Computed values

r2SCAN+rVV10 run on LaHg2Te (Cmcm), (131) surface finished: workfunction = 3.28 eV
r²SCAN run on Lu3Al (P63/mmc), (11-21) surface finished: workfunction = 3.20 eV
r²SCAN run on Ti2GeH (I4/mcm), (111) surface finished: workfunction = 3.78 eV
r²SCAN run on Hf2Cr2C3 (C2/m), (101) surface finished: workfunction = 3.85 eV